r2SCAN+rVV10//rev-vdW-DF2 gives the elementary step HCOOH* → COOH* + H* on the Ir(111) surface precovered by 2.5 Me-amd nm⁻² (1.61 nm² cell, Me-amd: N,N'-dimethylacetamidinate) (remark: the same calculation in rev-vdW-DF2 missed its lab check on clean surfaces' barriers; any barrier to entering the layer is left out) a transition-state energy relative to the gas-phase reactant of -0.33 eV.